Task: estimate the LDA result for CdSnAsP (I212121, #24) (remark: doubtful: it includes the strain energy of another functional's geometry).
Answer: mixing energy relative to CdSnP2 and CdSnAs2 in the I-42d structure 3.931 meV atom⁻¹